{"compound": "MoBr6", "space_group": "P-31m", "method": "r²SCAN+D3(BJ)", "remark": "without LO-TO splitting", "highest zone-center phonon [cm⁻¹]": 233}
{"compound": "Ca₂La₄Sn₂ON", "space_group": "I4/mmm", "method": "HSE06", "density of states within about 0.2 eV of the Fermi level [states/eV per atom]": 0.512, "shear modulus (Hill average) [GPa]": 43.20, "Young's modulus (Hill average) [GPa]": 107.4, "elastic constant C11 [GPa]": 119.4, "elastic constant C12 [GPa]": 54.00, "elastic constant C13 [GPa]": 43.40}
{"compound": "Heusler Rh2CuSn", "space_group": "Fm-3m", "method": "PET-OMAD-S (machine-learned potential)", "shear modulus (Hill average) [GPa]": 62.02, "Young's modulus (Hill average) [GPa]": 167.5, "elastic constant C11 [GPa]": 225.3, "elastic constant C12 [GPa]": 167.5, "elastic constant C44 [GPa]": 102.7, "Poisson's ratio (Hill average)": 0.350}
{"compound": "ordered Hf₀.₅Ti₀.₅Ni₂", "space_group": "F4̄3m", "method": "PET-OMat-S (machine-learned potential)", "formation energy [eV per atom]": -0.42}
{"compound": "BaV₂PdO₈", "space_group": "P3̄", "system": "-2% (112̄0) biaxial strain", "method": "r2SCAN", "energy relative to the unstrained cell [meV/atom]": 3.721, "mean in-plane stress, positive in tension [GPa]": -2.167}
{"compound": "Cd₂HgSTe₂", "space_group": "P3m1", "method": "r2SCAN", "formation energy [eV per atom]": -0.48}
{"compound": "Fr3CsBr4Cl4", "space_group": "Amm2", "method": "PBEsol", "mean distance from Cs to its 5 nearest neighbours [Å]": 3.453}
{"compound": "Sc₂NiAl", "space_group": "Pmm2", "method": "optB86b-vdW", "density of states within about 0.2 eV of the Fermi level [states/eV per atom]": 0.548, "mean Fermi velocity [10⁵ m/s]": 3.417}
{"compound": "In₃Te₂S₂", "space_group": "C2/m", "method": "TM", "density of states within about 0.4 eV of the Fermi level [states/eV per atom]": 0.230}
{"compound": "indium orthoarsenate (InAsO₄)", "space_group": "I4₁/a", "system": "at the lattice parameters of BiAsO₄", "method": "HSE06", "remark": "without LO-TO splitting", "highest zone-center phonon [cm⁻¹]": 735}
{"compound": "SrAgSi", "space_group": "P6₃/mmc", "method": "r2SCAN", "density of states within about 0.2 eV of the Fermi level [states/eV per atom]": 0.794, "Drude plasma energy (mean over directions) [eV]": 4.688, "Drude plasma energy (in the basal plane) [eV]": 5.675, "Drude plasma energy (along c) [eV]": 1.229, "resistivity times mean free path, ρλ (mean over directions) [10⁻¹⁶ Ω m²]": 14.98, "resistivity times mean free path, ρλ (in the basal plane) [10⁻¹⁶ Ω m²]": 10.69}
{"compound": "ordered SrSe₀.₈Te₀.₂", "space_group": "Immm", "method": "HLE16", "remark": "doubtful", "electron effective mass [electron masses]": 0.51}
{"compound": "NaTl-type lithium aluminide", "system": "+2.25% (110) biaxial strain", "method": "r2SCAN", "electron-phonon coupling constant λ": 0.252, "electrons' mean free path at 300 K [nm]": 13.26}
{"compound": "platinum disulphide (PtS₂)", "space_group": "P6₃mc", "method": "PBEsol on HSE06 bands + SOC", "hole mobility at 300 K (mean over directions) [cm²/(V s)]": 38.00, "hole mobility at 300 K (in the basal plane) [cm²/(V s)]": 36.74, "hole mobility at 300 K (along c) [cm²/(V s)]": 40.53}
{"compound": "Hf₂AlSi₂", "space_group": "Immm", "system": "+1.6% (010) biaxial strain", "method": "HSE03", "computed band gap [eV]": 0.00}
{"compound": "Sr₂AgZn", "space_group": "Fm3̄m", "method": "MACE-MPA-0 (machine-learned potential)", "longitudinal speed of sound in a polycrystal [km/s]": 3.022, "transverse speed of sound in a polycrystal [km/s]": 1.778, "elastic Debye temperature [K]": 187.0}
{"compound": "Ba₃Au₂Zn₂As₄", "space_group": "P3̄m1", "system": "ε_[11̄00] = +3%, uniaxial", "method": "M06-SX", "energy relative to the unstrained cell [meV/atom]": 7.177, "uniaxial stress, positive in tension [GPa]": 2.565}
{"compound": "ordered Mg₀.₅Zn₀.₅S₀.₂₅Te₀.₇₅", "space_group": "Pmm2", "system": "ε_[100] = +3%, uniaxial", "method": "OFR2", "energy relative to the unstrained cell [meV/atom]": 4.112, "uniaxial stress, positive in tension [GPa]": 1.444}
{"compound": "ordered Sn₀.₂₅Ge₀.₇₅", "space_group": "P4̄m2", "system": "+2.25% [110]/[001] shear strain", "method": "r2SCAN", "density of states within about 0.2 eV of the Fermi level [states/eV per atom]": 0.034, "energy relative to the unstrained cell [meV/atom]": 2.055, "shear stress [GPa]": 1.146}
{"compound": "MnWV4", "space_group": "F-43m", "method": "AM05", "density of states within about 0.2 eV of the Fermi level [states/eV per atom]": 0.898, "spin polarisation near the Fermi level [%]": 61.57, "largest spin moment on one atom [μB]": 2.591}
{"compound": "Ta₂Ni", "space_group": "I4/mmm", "method": "PBEsol", "density of states within about 0.2 eV of the Fermi level [states/eV per atom]": 0.932, "mean Fermi velocity [10⁵ m/s]": 3.894}
{"compound": "Au₃InSnBi", "space_group": "R3", "system": "+1.8% [112̄0]/[11̄00] shear strain", "method": "r2SCAN", "lowest optical phonon at the zone centre (negative if imaginary) [cm⁻¹]": 35.06}
{"compound": "ordered Mg₀.₅Cd₀.₅GeP₂", "space_group": "I4̄", "method": "PBEsol", "formation energy [eV per atom]": -0.20}
{"compound": "PbVO₂H", "space_group": "P4/mmm", "system": "at the lattice parameters of BaVO₂H", "method": "r²SCAN+rVV10", "magnetic moment [μB per atom]": 0.40}
{"compound": "CuSn₄", "space_group": "Ccce", "system": "ε_[010] = -1%, uniaxial", "method": "r2SCAN", "remark": "without LO-TO splitting", "highest zone-center phonon [cm⁻¹]": 153}
{"compound": "PtIrNi₂Si₂", "space_group": "P3m1", "method": "PBEsol", "remark": "without LO-TO splitting", "highest zone-center phonon [cm⁻¹]": 408}
{"compound": "Sr5SSe4", "space_group": "I4/mmm", "method": "r2SCAN", "lattice constant a [Å]": 4.406, "lattice constant c [Å]": 31.13, "density [g/cm³]": 4.319, "mean distance to the nearest neighbour [Å]": 3.085, "shortest distance from S to its first shell of neighbours [Å]": 3.042, "longest distance from S to its first shell of neighbours [Å]": 3.116}
{"compound": "RbNaCdSe₂", "space_group": "I4̄m2", "method": "LDA", "hole mass (harmonic mean over directions) [m_e]": 0.421}
{"compound": "FrKCl₂", "space_group": "R3̄m", "method": "PET-MAD-S 1.6 (machine-learned potential)", "volume [Å³ per atom]": 38.3}
{"compound": "scandium monogermanide (ScGe)", "space_group": "P2₁/m", "method": "mBEEF", "density of states within about 0.4 eV of the Fermi level [states/eV per atom]": 0.484}
{"compound": "Ag₃AlGa₂O₆", "space_group": "C2/m", "system": "ε_[001] = +1%, uniaxial", "method": "PBEsol", "remark": "without LO-TO splitting", "highest zone-center phonon [cm⁻¹]": 660}
{"compound": "V3MoS5Se3", "space_group": "P3m1", "method": "r²SCAN+D3(BJ)", "density [g/cm³]": 4.812, "mean distance to the nearest neighbour [Å]": 2.395, "lattice constant a [Å]": 3.223, "lattice constant c [Å]": 24.78, "mean distance from the V site to its 6 nearest neighbours [Å]": 2.413}